InAs cluster In(OH)2(H2O)-AsH2, first transition state of aqueous In-As bond oxidation by H2O2, no further explicit waters, etchant at 1 mol/L, multistep oxidation; at this point: As-O forms, O-O breaks and H transfer by ωB97M-V/SMD//B3LYP-D4 (remark: probably too high, as this functional overestimates saddles with a long O-O bond) -> Wiberg bond order (WBO) of the indium–arsenic bond to the leaving group 0.85, net atomic charge of the indium centre from intrinsic atomic orbitals 1.36 e, intrinsic atomic orbital (IAO) charge of the departing arsenic 0.06 e